Simulation summary

Crystal & Space group & Case & Method & Remark & Surface energy σ [J/m²] \\
\hline
ZnBeTe$_2$ & P3m1, trigonal & (11$\bar{2}$0) surface plane, film 6.2 angstroms in thickness & PBEsol+D3(BJ) & doubtful: it includes the strain energy of another functional's geometry & 0.61 \\
Zn$_4$Pd$_2$Y & P4$_2$/mnm, tetragonal & (100) surface plane, film 11.0 angstroms in thickness & r2SCAN+D3(BJ)-ATM & - & 1.77 \\
calcium wolframate & P2/c, monoclinic & (010) surface plane, film 5.8 angstroms in thickness & DFT-r2SCAN & - & 0.34 \\
CoRh$_4$ & I4/m, tetragonal & (110) surface plane, film 4.2 angstroms in thickness & vdW-DF-C09 & doubtful: it includes the strain energy of another functional's geometry & 3.33 \\
Au$_6$RhZr$_2$ & C2/m, monoclinic & (001) surface plane, film 12.5 angstroms in thickness & DFT (LDA) & doubtful: it includes the strain energy of another functional's geometry & 1.96 \\
O3-sodium titanium disulfide & - & (11$\bar{2}$0) surface plane, film 10.4 angstroms in thickness & DFT-PBEsol & - & 0.64 \\
Hf5Mn4Ga & P4/mmm & (110) surface, 6.7 Å film & DFT-r2SCAN & - & 1.70 \\
ZnCoSrP & P4/nmm, tetragonal & (101) surface plane, film 3.5 angstroms in thickness & DFT-PBEsol & - & 1.05 \\
BiZrHf & I4mm, tetragonal & (110) surface plane, film 7.9 angstroms in thickness & DFT-r2SCAN & - & 1.25 \\
diyttrium tritelluride & Fddd, orthorhombic & (100) surface plane, film 8.6 angstroms in thickness & DFT-HSE06 & - & 0.67 \\
Zn$_2$RuTi$_3$ & P4/mmm, tetragonal & (110) surface plane, film 10.9 angstroms in thickness & DFT-PBEsol & - & 2.17 \\
VNi2Al & Fm-3m & (110) surface, 6.1 Å film & DFT (LDA) & doubtful: it includes the strain energy of another functional's geometry & 2.31 \\
AuRuNb & Cmcm, orthorhombic & (100) surface plane, film 9.2 angstroms in thickness & r2SCAN+SOC & doubtful: it includes the strain energy of another functional's geometry & 2.18 \\
NbNiSn & F-43m & (110) surface, 6.3 Å film & mBEEF & doubtful: it includes the strain energy of another functional's geometry & 1.57 \\
FePt5Zn4 & P4/mmm & (110) surface, 6.0 Å film & HISS & doubtful: it includes the strain energy of another functional's geometry & 1.78 \\
Ag$_4$Pd$_3$ & Immm, orthorhombic & (010) surface plane, film 4.0 angstroms in thickness & PET-MAD-S 1.6 (machine-learned potential) & - & 1.32 \\